Computed values

| formula | space group | system | functional | remark | result |
|---|---|---|---|---|---|
| cubic Y2O3 | Ia-3 | S migration by the vacancy mechanism, path: the lowest for long-range travel, on O's site, paired with a vacancy of O, charge +2 | DFT (r2SCAN) | not checked against measurements | migration barrier 2.84 eV |
| W | Pm-3n | Sc migration by the vacancy mechanism, on W's site, paired with a vacancy of W | RPBE on r2SCAN geometries | not checked against measurements | migration barrier (along [010]) 3.45 eV; upper bound on the migration barrier (in all three dimensions) 3.57 eV; top of the highest hop in which the guest moves (above the lowest guest-vacancy pair) 3.45 eV; solute-vacancy binding energy (positive if they attract) 0.70 eV |